Calculated properties

crystal	symmetry	functional	result
Ta1 Te4 Ti1	P2/c, No. 13	r2SCAN+rVV10	formation energy from the elements -0.61 eV per atom
In1 Pt1 Ta1	F-43m, No. 216	r²SCAN	cell volume per atom 20.1 A^3/atom
Bi1 Rh1 Zr1	F-43m, No. 216	r2SCAN with spin-orbit coupling	spin-orbit split-off energy ΔSO (r2SCAN) 0.315 eV; r2SCAN spin splitting at the valence band maximum 0.000 meV; CBM spin splitting (r2SCAN) 43 meV; αR (CBM, r2SCAN) 0.37 eV Å; r²SCAN single-axis weight of the spin polarisation at the bottom of the conduction band 50 %
CeTcFeB6	Imm2	r²SCAN	G 176 GPa; Young modulus 429 GPa